Calculated properties

compound & system & functional & remark & Bader charge on the attacked As atom [e] & net atomic charge of the leaving As from Bader analysis [e] & partial charge (Bader) on the molecule's F [e] & Bader charge on the transferred H atom [e] \\
\hline
a-As$_{2}$Se$_{3}$ & reaction As-As + HF → As-F + H-As of one molecule with one As-As bond, at one 2.55 Å bond picked for a low transition state, with the attacked As bonded to 2 Se and 1 As, and the leaving As to 2 Se and 1 As at angles of 101° and 103° to the bond, at the transition state & r²SCAN+rVV10 & a learned potential made the glass; other bonds change too; the highest of 3 saddles & 0.44 & 0.40 & -0.71 & 0.13 \\